Calculated properties

zinc-blende CdTe (space group F-43m), F on Te's site next to a vacancy of Cd, charge -1, Cs symmetry, atom: the defect's F, with 2 Cd as neighbours; r²SCAN; Cd–F–Cd bond angle: 144 degrees